crystal	symmetry	functional	result
YBaSi4	Pbam	r²SCAN	partial DOS of Ba 5d states at E_F per eV and Ba atom 0.38; partial DOS of Y 4d states at E_F per eV and Y atom 0.52; partial DOS of Si 3p states at E_F per eV and Si atom 0.26
Sn2NiLa8	C2/m	r²SCAN	partial DOS of La 5d states at E_F per eV and La atom 0.86; partial DOS of La 4f states at E_F per eV and La atom 0.096; partial DOS of Ni 3d states at E_F per eV and Ni atom 0.31; partial DOS of Sn 5s states at E_F per eV and Sn atom 0.021; partial DOS of Sn 5p states at E_F per eV and Sn atom 0.17
IrMn3Nb2	C2/m	r²SCAN	partial DOS of Nb 4d states at E_F per eV and Nb atom 1.23; partial DOS of Mn 3d states at E_F per eV and Mn atom 0.63; partial DOS of Ir 5d states at E_F per eV and Ir atom 0.38
Sc2Ti	C2/m	r²SCAN	partial DOS of Sc 3d states at E_F per eV and Sc atom 0.52; partial DOS of Ti 3d states at E_F per eV and Ti atom 0.57
Pt12Pd3W	P4/mmm	r²SCAN	partial DOS of W 5d states at E_F per eV and W atom 0.86; partial DOS of Pd 4d states at E_F per eV and Pd atom 1.37; partial DOS of Pt 5d states at E_F per eV and Pt atom 1.21
AuCu14Mn	Amm2	r²SCAN	partial DOS of Mn 3d states at E_F per eV and Mn atom 0.31; partial DOS of Cu 3d states at E_F per eV and Cu atom 0.092; partial DOS of Au 5d states at E_F per eV and Au atom 0.084
Ti6CoN3	P2_1/m	r²SCAN	partial DOS of Co 3d states at E_F per eV and Co atom 0.54; partial DOS of Ti 3d states at E_F per eV and Ti atom 0.64; partial DOS of N 2p states at E_F per eV and N atom 0.052
Ru3MnNb2	P6_3/mmc	r²SCAN	partial DOS of Nb 4d states at E_F per eV and Nb atom 1.03; partial DOS of Mn 3d states at E_F per eV and Mn atom 0.64; partial DOS of Ru 4d states at E_F per eV and Ru atom 1.01